With HSE06, we obtain for CoPt3Cu8Al2 (Pm) a magnetic moment per atom of 0.18 μB/atom.
Calculations on Bi1 Ru1 Sc2 (P4/mmm) with EV93 (remark: doubtful) yield a DOS near E_F (about ±0.2 eV) of 0.288 states/eV per atom and an average v_F of 6.756 10⁵ m/s.
With mBJ, we obtain for the neutral N vacancy (next to 2 Al and 2 B) in Al1 B1 N2 (P4̄m2) (32-atom host supercell) a computed ε(lowest unoccupied) − ε(highest occupied) of 0.000 eV.
Calculations on the neutral Te vacancy (site 1 of 2) in Se3 Te4 Y8 Zn1 (R3̄m) (32-atom host supercell) with r2SCAN+SOC yield a DOS near E_F (about ±0.4 eV) of 0.473 states/eV per atom.
With r2SCAN+D3(BJ), we obtain for a sheet of I2 S2 Ti1 (P1̄) (2 ML) a cleaving energy of 0.25 J/m².
Calculations on As1 Au1 Sr1 (P6̄m2) with r2SCAN yield a lattice parameter a of 4.481 angstrom, a c lattice constant of 12.85 angstrom, a mass per unit volume of 8.013 g/cm3, an average nearest-neighbor distance of 2.837 angstrom and a separation of the closest pair of atoms of 2.587 angstrom.
Calculations on Mo1 Nb3 Ta2 (Amm2) with PET-OMAD-S (machine-learned potential) yield a Hill shear modulus of 31.11 GPa, an E_Hill of 87.98 GPa, a largest normal-mode wavenumber at the simulation cell's Brillouin-zone center of 216.6 cm^-1, an E_mix (ref. Nb₅Mo and Ta₅Mo, both Cmmm) of 4.656 meV atom⁻¹, a Poisson's ratio (Hill) of 0.414 and a polycrystalline longitudinal sound velocity of 4.223 km/s.
Calculations on In1 Rh1 Ru1 Ti1(110) surface (F4̄3m) (6.6 Å thick layer) with r2SCAN yield a computed E_g of 0.00 eV.